Simulation summary

formula & space group & method & volume [Å³/atom] \\
\hline
Pb$_{5}$Ba$_{3}$Li$_{2}$ & P4/mbm, No. 127 & DFT (r2SCAN) & 32.4 \\
W$_{2}$Zn$_{2}$Li$_{2}$O$_{9}$ & P$\bar{3}$c1, No. 165 & r²SCAN+rVV10 & 10.6 \\